crystal	space group	theory	result
K2LiBO3	P1	r²SCAN+rVV10	computed largest gap near E_F 4.262 eV; computed HOMO-LUMO gap 4.262 eV
Y3NiSn5	P31m	GAM	DOS within ~0.4 eV of E_F 0.586 states/eV per atom